Calculated properties

GGA-PBEsol run on Al5P3NSb (R3m) (remark: without LO-TO splitting) finished: highest zone-center phonon frequency = 656 cm-1
GGA-PBEsol run on lanthanum yttrium oxide (P3m1), (0001)-plane biaxial strain: -2.25% (remark: without LO-TO splitting) finished: highest zone-center phonon frequency = 491 cm-1